Simulation summary

formula & space group & theory & volume per atom [Å³/atom] \\
\hline
GaAsSSe$_3$ & P1 & AM05 & 27.1 \\
NbRuMo & P3m1 & r²SCAN+SOC & 15.7 \\